First-principles data

compound, symmetry, system, functional, remark, result
HfCl4···CH3CH2OH precursor complex on the gas-phase protolysis pathway to Hf(CH3CH2O)Cl3 + HCl, -, in the singlet electronic state, r²SCAN-D4//ωB97X-D3(BJ), not checked against measurements, ΔH(298 K) relative to separated reactants -82.2 kJ/mol
zinc-blende gallium(III) phosphide, F-43m, "interstitial vanadium, minimum-energy geometry along the jump path", DFT-r2SCAN, not checked against measurements, "principal value of the isotropic elastic dipole tensor, P, for q = 0 (positive = expansive) 4.7 eV"
(101)-oriented alpha-cristobalite SiO2 with 4.9 Q3 Si-OH surface sites per nm², -, "band of the O-H stretch of weakly hydrogen-bonded OH bonded to Hf and Si (one mode per cell) at the reacting site after the step B-O-H* + HfCl4 → B-O-HfCl3* + HCl (earlier: BCl3 binds at O-H and loses Cl as HCl, then H2O replaces the grafted group's Cl with OH, releasing HCl (twice)), lateral cell size 1.6 nm²", DFT-PBEsol, not checked against measurements; the product may have lower forms, IR intensity per cell with the field normal to the surface 110 km/mol
substitutional Pd on the Ta site 3.7 Å below the N-terminated ε-TaN(10-11) surface, -, -, r²SCAN+rVV10 on rescaled rev-vdW-DF2 geometries, "the same calculation in rev-vdW-DF2 missed its lab check on pure metals; metastable, as a structure with a displaced host atom lies over 1 eV lower", formation energy of substitutional Pd on the Ta site (referenced to the elemental solids) 5.45 eV
P21/c-phase ZrO2 with 3.12% of the cation sites taken by Y and 1.56% of the anion sites taken by H, -, "zero pressure, one Zr31YO63H SQS", r²SCAN+rVV10, not checked against measurements, total energy relative to the ferroelectric orthorhombic phase (Pca21) -31.0 meV per formula unit
osmium atom replacing platinum in a free-standing 1T-PtS2 monolayer, -, -, r²SCAN+rVV10, such values missed their lab check, charge-state transition level (−1/−2) referenced to the VBM 2.73 eV; charge-state transition level (−1/−2) under the CBM -0.67 eV; (-1/-2) transition level referenced to vacuum -3.95 eV
"fluorinated (010)-oriented beta-phase Ga2O3, fluorine areal density 11.6×10¹⁴ cm⁻²", -, "ligand transfer F* + CH3COCl → Cl* + CH3COF, which hands Cl to a top Ga atom (originally bonded to 3 F and 2 O), lateral cell area of 1.37 nm²", RPBE//r²SCAN+rVV10, "r2SCAN+rVV10 missed its lab check on barriers; a lower path may exist; the barrier may be largely the molecule's release from another site; the saddle covers only part of the step; the surface is metastable, as it has a lower form", energy barrier from the adsorbed state 0.31 eV; saddle-point energy relative to the separated reactants 0.17 eV
alpha-aluminium oxide, R-3c, "interstitial Ir (Ir_i), charge -2, spin 1/2, about C1 symmetry, nucleus: Al with 6 O at 1.84 to 1.99 Å, 4.37 Å from the atom with the most spin", PBEsol on HSE06 geometries, "a lower, rearranged state exists; the isotropic part lacks core polarization", isotropic hyperfine parameter a for ²⁷Al 53.1 MHz; axial part b of the aluminum-27 hyperfine interaction (A∥ = A_iso + 2b) 2.86 MHz
reaction Co(Me-amd)2* → Co(CH3NC(CH3)NCH2)(Me-amd)* + H* on Co/Si-terminated CoSi(100) precovered with 10.2 H per nm², -, "1.56 nm² cell, Me-amd: N,N'-dimethylacetamidinate", optB88-vdW//rev-vdW-DF2, "the same calculation in rev-vdW-DF2 missed its lab check on clean surfaces' barriers; the barrier may be far too high, as the path may not begin at the reactant's lowest pose", transition-state energy relative to the adsorbed reactant 2.13 eV
monoclinic hafnium dioxide, -, "substitutional Sn on the Hf site complexed with substitutional Sr on the Hf site (Sn_Hf–Sr_Hf), charge -1, spin 1/2, about C1 symmetry, nucleus: Hf with 7 O at 1.98 to 2.33 Å, 2.19 Å from the atom with the most spin", r²SCAN on HSE06 geometries, this charge is never the stable one, atomic spin population (Voronoi partitioning) -0.013 electrons
"hydroxylated MgO(111), with 13.1 bridging OH per nm²", -, "recoil ejection of OH from the surface, single trajectory, recoil energy 6.9 eV, whole OH group kicked along the outward surface normal, 3 O–Mg bonds to the surface, group's O atom 0.96 Å below the topmost atom, 0.91 nm² cell, 0 K", r²SCAN molecular dynamics, the fragment may still share charge with the slab where its flight was stopped, normal kinetic energy of OH at 54.31 fs 2.20 eV
orthorhombic (Pca2_1) ZrO2(001) ferroelectric capacitor with W(110) electrodes at zero bias, -, "8 cation planes thick, bcc W strained to fit the film, abrupt single-domain model, polarization counted from cubic fluorite, polarized from bottom to top, with one O moved from the film's outermost layer into the electrode at the bottom interface, one per 80 Å², neutral cell", r²SCAN+rVV10, not checked against measurements, "Bader electron transfer from the defect to the bottom electrode atoms -0.06; defect-induced Bader electron gain of the top electrode's own atoms -0.06; Bader charge of the shifted O atom -1.18 e; penetration depth of the moved O into the electrode, measured from its first metal plane 0.63 Å"
isolated Au adatom on Cu(110) under 3% biaxial compressive strain, -, -, r²SCAN+rVV10, this method missed its lab check on metal adatoms, "E_ads (vs. isolated atom, negative = bound) -4.006 eV"
nickel, Fm-3m, "freestanding (110) thin film (t = 0.49 nm), 4-atomic-layer film with current flowing along [1-10] at 300 K", RPBE on rescaled PBEsol geometries, not checked against measurements, "ballistic conductance divided by width (Gb/W) 8.91 G₀/nm; ballistic conductance per unit cross-sectional area 1.37 ×10¹⁵ S/m²; conductance per unit cross section relative to bulk in the ballistic limit 0.788; relative conductivity σ/σ_bulk (constant-τ approximation, same τ for both) 0.858; percentage of ballistic conductance carried by majority-spin electrons 38 %"
tetragonal perovskite lead titanium oxide, -, substitutional vanadium on the Pb site, DFT-r2SCAN, this charge state isn't settled, "minimum V–O interatomic distance in charge state -1 1.98 Å; distance of the V atom from the lattice site, charge -1 1.49 Å"
0.8 nm⁻² HCl adsorbed on β-Si3N4(10-10) with 4.5 nm⁻² NH2 and 4.5 nm⁻² NH, -, lateral cell area of 1.32 nm², r²SCAN+rVV10, -, "shift of the vacuum level from the unmodified surface, relative to the potential deep in the slab 0.41 eV"